We ran PBEsol on r²SCAN+rVV10 geometries on a slab model of the monoclinic HfO$_2$ ($\bar{1}$11) surface (P21/c, free-standing, 6 cation layers) (2 Hf of the second cation layer replaced by La, with 1 O vacancy, per 44 Å² cell, no adsorbates) (remark: the same calculation in r2SCAN+rVV10 missed its lab check) and found that its seg. energy w.r.t. mid-film (negative means favorable) is -0.240 eV per La.
We ran r²SCAN+rVV10 on the reaction nPrCOOH → C4H7O* + O* + H* (in which further bonds part too; nPrCOOH = butanoic acid) on clean (110) facet of Mo (A = 1.12 nm² per cell) (remark: not checked against measurements; other bonds change too) and found that its reaction energy before product desorption, relative to the separated reactants is -4.62 eV.
When (cyclopentadienyl)tris(dimethylamido)hafnium adsorbed on a full inhibitor layer of 1,2,4-triazole (bound by triazole + OH* → C2H2N3* + H2O; 3.4 per nm²), less one molecule per cell, on amorphous SiO$_2$ surface with an OH density of 4.1 nm⁻² (A = 1.45 nm² per cell) is calculated with rev-vdW-DF2//r²SCAN+rVV10 (remark: not checked against measurements; one patch of a glass that a learned potential made; the slab has a lower form), the molecular ΔE$_{ads}$ (negative for binding) is -0.86 eV.
When one impact of a neutral 50 eV Ar atom on Si(100)-(2×1), with one Cl on each dimer atom (incident at 55° from the normal, on a line that passes 1.76 Å from Cl 1.9 Å above the top and 0.50 Å from Cl 1.9 Å above the top, slab at 0 K, depths below the host's highest atom, negative above it) is calculated with r²SCAN molecular dynamics (remark: one trajectory, not a mean), the projectile d$_{NN}$ (t = 26.6 fs) is 2.38 angstrom, the projectile d$_{NN}$ (t = 31.1 fs) is 1.86 angstrom, the projectile d$_{NN}$ (t = 37.6 fs) is 1.43 angstrom, the projectile d$_{NN}$ (t = 66.6 fs) is 3.77 angstrom, the projectile d$_{NN}$ (t = 99.3 fs) is 3.71 angstrom and the projectile d$_{NN}$ (t = 121.6 fs) is 4.11 angstrom.
When Fe-doped m-Hf$_{0.5}$Zr$_{0.5}$O$_2$ (P21/c), 12.5 cat% Fe, with 3.12% compensating O vacancies (cell and ions relaxed to zero stress, single Hf$_{14}$Zr$_{14}$Fe$_4$O$_{62}$ SQS cell) is calculated with r²SCAN+rVV10, the Fe effective coordination number is 5.1, the mean bond distance of Fe to its bonded neighbours is 1.995 angstrom, the Hf effective coordination number is 6.6, the mean bond distance of Hf to its bonded neighbours is 2.120 angstrom, the Zr effective coordination number is 6.5 and the mean bond distance of Zr to its bonded neighbours is 2.126 angstrom.
We ran PBEsol on CaCu5-type SrPt$_5$ (relaxed using the r2SCAN functional) and found that its Fermi velocity averaged over the Fermi surface is 5.66 ×10⁵ m/s.
We ran r²SCAN+rVV10 on the reaction O-H* + MoOF4 → O-MoOF3* + HF on Cu2O(100) with 5.6 bridging OH per nm² (a model of copper's native oxide) (1.43 nm² cell) (remark: this method missed its lab check on barriers; a lower path may exist) and found that its transition-state energy relative to the separated reactants is -1.14 eV.
We ran HSE06 + one-dimensional multiphonon theory on the Hg$_{Al}$ defect in aluminium nitride (net magnetization 2 μB (q = +1), 1 μB (q = 0)) (remark: from an extrapolated curve; other routes probably dominate; such values missed their lab check badly, and real capture can be far faster) and found that its hole capture cross-section σ$_p$ at 300 K via direct multiphonon emission, defect charge q = 0 before capture is 3.8e-17 cm², its hole capture cross-section σ$_p$ at 150 K via direct multiphonon emission, defect charge q = 0 before capture is 5.4e-17 cm², its hole capture cross-section σ$_p$ at 450 K via direct multiphonon emission, defect charge q = 0 before capture is 3.1e-17 cm², its hole trapping coefficient at 300 K via direct multiphonon emission, trap charge state 0 prior to capture is 3.5e-10 cm³/s and its E$_a$ of the hole-capture cross-section σ$_p$(T) around 300 K (initial charge state q = 0) is -0.01 eV.
When MoO2Br2 adsorbed on a full inhibitor layer of acetic acid (bound by AcOH + NH2* → C2H3O2* + NH3; 4.3 per nm²) on a-Si$_3$N$_4$ with an areal density of 4.3 per nm² for NH$_2$ and 4.3 per nm² for NH (A = 1.16 nm² per cell) is calculated with r²SCAN+rVV10 (remark: not checked against measurements; one patch of a glass that a learned potential made; the slab has a lower form), the molecular ΔE$_{ads}$ (negative for binding) is -0.98 eV.
When the Fe$_{Hf}$ defect in baddeleyite-type hafnium dioxide (charge +1, spin 5/2, about C1 symmetry, nucleus: O with 1 Fe at 1.80 Å and 2 Hf at 2.15 to 2.19 Å, 1.8 Å from the atom with the most spin) is calculated with r²SCAN on HSE06 geometries, the ¹⁷O quadrupole coupling constant is -4.40 MHz and the Voronoi spin population of the atom is 0.177 electrons.
We ran r²SCAN+rVV10+SOC on a freestanding hexagonal BN monolayer with one B atom replaced by C and one H atom adsorbed next to it (remark: the same atoms are lower as another defect; such values missed their lab check) and found that its E(2+/0) - E$_{VBM}$ is -0.99 eV and its ε(+2/0) − E$_{vac}$ is -7.03 eV.
We ran r²SCAN ΔSCF on HSE06 geometries on an O atom (bonded to 3 Hf at 2.04 to 2.15 Å; 1.3 Å into the amorphous Hf0.5Zr0.5O2 from the SiO2/Hf0.5Zr0.5O2 interface nearest the channel's lower face) in a stack of Hf$_{0.5}$Zr$_{0.5}$O$_2$/SiO$_2$ on a (001)-oriented silicon substrate (remark: atoms' shifts narrowly missed their lab check; one small model of the interface; includes this model's interface dipole) and found that its ΔBE(O 1s) vs. the interior mean of the a-SiO$_2$ on the channel's top surface is -1.40 eV.
When a single Co adatom on a bilayer of Cu adopting the in-plane lattice of Co(0001) is calculated with r²SCAN+rVV10 (remark: this method missed its lab check on metal adatoms; the added element's arrangement is assumed), the atomic adsorption energy with respect to the isolated atom (negative means binding) is -3.088 eV.
We ran r2SCAN on an In atom (bonded to 5 O; to 6 O without the defect; 2.19 Å from the defect) at an O vacancy (charge 0; the missing O was bonded to 3 In and 1 Zn; nearest metals In at 1.9 Å, In at 2.2 Å, Zn at 2.3 Å, In at 2.3 Å and Zn at 3.2 Å) in a-InGaZnO (In:Ga:Zn = 4:2:3) (remark: not checked against measurements; a learned potential made the glass; it may ionize in a larger cell; with the core hole its sign may differ) and found that its initial-state In 1s core-level binding energy shift relative to the In average in the defect-free film is 0.06 eV and its initial-state contribution to the In 1s binding energy shift, referenced to the same atom with no defect present is 0.38 eV.
When a surface Al atom (bonded to F and 4 O, and to P of the adsorbate; 1.8 Å below the adsorbate-free surface's top heavy atom) beside intact adsorbed PH3 on F/a-Al$_2$O$_3$ at 7.2 F atoms nm⁻² (θ = 0.90 nm⁻²) is calculated with r²SCAN ΔSCF on r²SCAN+rVV10 geometries (remark: its lab check passed, but had no case like this; one small patch, and a learned potential made the glass; the surface is metastable, as it has a lower form), the ΔE$_B$(Al 2p3/2) relative to the substrate line is 0.54 eV, the ΔBE_initial(Al 2p3/2) vs. substrate peak is 0.57 eV and the final-state contribution to the Al 2p3/2 core-level shift relative to the substrate peak is -0.03 eV.
When a single Mo adatom on Ru(0001) with 0.25 ML Ag substituted into the top layer is calculated with transition-state theory on r²SCAN+rVV10 with PBEsol's prefactor (remark: not checked against measurements; the program warned about an electronic state; the slab's magnetism may be an artefact; the added element's arrangement is assumed), the k$_{hop}$ per path along the easiest direction (T = 25 °C) is 3.5e-24 s⁻¹, the k$_{hop}$ per path along the easiest direction (T = 100 °C) is 5.9e-17 s⁻¹, the k$_{hop}$ per path along the easiest direction (T = 250 °C) is 1e-08 s⁻¹ and the k$_{hop}$ per path along the easiest direction (T = 400 °C) is 0.00038 s⁻¹.
We ran ωB97X-D3(BJ) on the gas-phase reaction MoOCl4 + cyclo[CH2SiH2CH2SiH2] → MoO(CH2SiH2CH2SiH2Cl)Cl3 (second reactant: a molecular model of a carbosilane ring of two Si; surface modeled: a low-k organosilicate) and found that its change in entropy from reactants to products at 298 K and 1 bar is -156.2 J/(mol K) and its ΔZPE of reaction is 8.8 kJ mol⁻¹.
We ran HSE06 on an O vacancy with added N near the interface of amorphous HfO2 on amorphous In3GaZn2O8 (0.5 Å into the amorphous In3GaZn2O8 from interface 2) (remark: one site in one model; the defect moves or rebonds away from this site; a lower structure may be missing; includes a wider rearrangement of the stack; not checked against measurements) and found that its defect passivation energy, N$_2$ molecule reference, mid-gap Fermi level of amorphous In$_3$GaZn$_2$O$_8$ (negative = energy released) is 3.33 eV and its passivation reaction energy with NH$_3$ as source and 3/2 H$_2$ as by-product, E$_F$ at mid-gap of amorphous In$_3$GaZn$_2$O$_8$ (negative if exothermic) is 4.44 eV.
We ran PBE0-D3(BJ)//ωB97X-D3(BJ) on the gas-phase ion-pair formation e⁻ + MoF3Cl3 → MoF2Cl3⁺ + F⁻ + e⁻ (remark: not checked against measurements) and found that its thermochemical threshold E$_{th}$(0 K) is 9.05 eV.
When HCl on Al-terminated θ-CuAl$_2$(001) is calculated with rev-vdW-DF2 (remark: some starts fell apart, so it may be short-lived), the internal Cl-H bond length of the adsorbate is 1.33 angstrom.
We ran PBEsol on HSE06 geometries on a Si dangling bond (backed by two Si and one O) with added CH3 (charge 0; 0.2 Å into the amorphous SiO2 from the Si/SiO2 interface at the channel's upper face; nearest its centre are C at 0.2 Å, H at 1.1 Å and H at 1.2 Å) in a stack of HfO$_2$/SiO$_2$ on a (001)-oriented silicon substrate (remark: atoms' shifts narrowly missed their lab check; one small model of the interface) and found that its initial-state O 1s binding energy shift due to the defect, for a single atom 4.0 Å from the defect centre is 0.03 eV, its initial-state O 1s binding energy shift due to the defect, for a single atom 4.1 Å from the defect centre is 0.03 eV, its initial-state Si 2p binding energy shift due to the defect, for a single atom 4.2 Å from the defect centre is 0.02 eV and its initial-state Si 2p binding energy shift due to the defect, for a single atom 4.6 Å from the defect centre is 0.05 eV.
When a Si dangling bond (backed by three O) near the interface of SiO2 on Si(110) (model 2) (3.5 Å into the amorphous SiO2 from interface 1, total charge 0, reaction: Si• + H2 → Si-H + H) is calculated with r²SCAN + transition-state theory with a kT/h prefactor (remark: one path at one site in one model; the same calculation in HSE06 missed its lab check), the log10 k$_f$ (k$_f$ in s⁻¹, ZPE-corrected) at 125 °C is 6.2, the log10 k$_f$ (k$_f$ in s⁻¹, ZPE-corrected) at 400 °C is 9.1, the zero-point-corrected log10 of the reverse reaction rate in s⁻¹ at 125 °C is 11.0 and the zero-point-corrected log10 of the reverse reaction rate in s⁻¹ at 400 °C is 12.0.
We ran PBEsol on Fe [Im-3m] (in tension along [111], other stresses relaxed) and found that its small-strain Young's modulus is 335 GPa.
We ran LAK on r²SCAN geometries on a Ga atom (bonded to 4 O; 3.29 Å from the defect) at interstitial H (charge -1; as H on metal; nearest metals Zn at 1.6 Å, In at 2.1 Å, Zn at 2.8 Å, In at 3.0 Å and Ga at 3.3 Å) in non-crystalline InGaZnO$_4$ (remark: such values missed their lab check; a learned potential made the glass; usually not the lowest form at this charge) and found that its ⁷¹Ga NMR quadrupolar coupling parameter C_Q is -19.0 MHz.
We ran ωB97M-V//ωB97X-D3(BJ) on the gas-phase ion-pair formation e⁻ + Ti(C5Me5)(OMe)3 → Ti(C5Me5)(OMe)2⁺ + OCH3⁻ + e⁻ (remark: not checked against measurements) and found that its thermochemical threshold E$_{th}$(0 K) is 8.07 eV.
When the reaction 3 Ir(acac)3(g) + 5 SiH3N(CH3)2(g) → Ir3Si5(s) + 9 CH3CHCH2(g) + 9 CH2CO(g) + 1/4 C2H4(g) + 9/2 CO2(g) + 5 HCN(g) + 15 H2(g) (acac: acetylacetonate) is calculated with optB88-vdW//rev-vdW-DF2 (remark: this method missed its lab check, putting depositions too far uphill), the E$_{elec}$(products) − E$_{elec}$(reactants) is 20.62 eV, the Gibbs reaction energy at 200 °C, all gases at 1 bar each is -8.21 eV, the Gibbs reaction energy at 300 °C, all gases at 1 bar each is -13.37 eV and the Gibbs reaction energy at 400 °C, all gases at 1 bar each is -18.53 eV.
When the reaction Ti(NH2)I2* + H* → Ti(NH2)I* + HI* on N/Ti-terminated TiN(100) is calculated with harmonic transition-state theory on optB88-vdW//rev-vdW-DF2 (remark: the same calculation in rev-vdW-DF2 missed its lab check on barriers; only an estimate, as no saddle converged), the log10 of the forward reaction rate per site in s⁻¹ at unit coverages and 200 °C is -6.3, the log10 of the forward reaction rate per site in s⁻¹ at unit coverages and 300 °C is -2.8, the log10 of the forward reaction rate per site in s⁻¹ at unit coverages and 400 °C is -0.5 and the 300 °C reverse rate constant per site at unit coverages, log10(k/s⁻¹) is 12.9.
When gaseous AlCpCl2 is calculated with PBE0-D3(BJ), the minimum Al-C distance from the central atom to a ligand is 2.206 angstrom, the longest Al–C distance from central atom to ligand is 2.225 angstrom, the Al-Cl bond length (central atom to ligand) is 2.119 angstrom, the intrinsic atomic orbital charge on the central Al is 1.11 e and the QTAIM charge on the central Al is 2.42 e.
We ran HSE06 + transition-state theory with a kT/h prefactor on a Si dangling bond (backed by two N and one O) near the interface of Si4O5N2 on Si(001) (1.9 Å into the amorphous Si4O5N2 from interface 1, total charge 0, reaction: Si-H + HCl → Si-Cl + H2) (remark: one path at one site in one model; not checked against measurements) and found that its log10 k$_f$ (k$_f$ in s⁻¹, ZPE-corrected) at 125 °C is -10.2, its log10 k$_f$ (k$_f$ in s⁻¹, ZPE-corrected) at 400 °C is -0.5, its zero-point-corrected log10 of the reverse reaction rate in s⁻¹ at 125 °C is -15.0 and its zero-point-corrected log10 of the reverse reaction rate in s⁻¹ at 400 °C is -3.4.
When the gas-phase dissociative electron attachment e⁻ + WF2Cl4 → WF2Cl3 + Cl⁻ is calculated with PBE0-D3(BJ)//ωB97X-D3(BJ) (remark: not checked against measurements), the thermochemical threshold E$_{th}$(0 K) is -1.07 eV.
When a regular O atom near the interface of amorphous HfO2 on amorphous InGaZnO4 (4.1 Å into the amorphous InGaZnO4 from interface 2, total charge +1, reaction: O-H → H on another O, sought towards the channel's middle) is calculated with r2SCAN (remark: one path at one site in one model; the end is hardly a minimum; the products have a lower arrangement; only H's modes are counted, with one too many at the saddle; not checked against measurements), the vibrational zero-point term in the forward activation barrier for ¹H is -0.070 eV, the ZPE correction to the forward barrier (D) is -0.050 eV, the ΔE$_{ZPE}$,rev (H) is -0.044 eV, the ZPE correction to the reverse activation energy (D) is -0.031 eV, the ZPE correction to the reaction energy (H) is -0.026 eV and the change in reaction energy due to zero-point energy, deuterated is -0.018 eV.
We ran optB88-vdW//rev-vdW-DF2 on loss of one F atom from adsorbed CH$_3$F to the surface, forming CH$_3$* and F*, on Si-terminated TiSi$_2$ (C54) (111) (remark: not checked against measurements) and found that its surface reaction energy ΔE, each adsorbate in its own cell is -1.76 eV.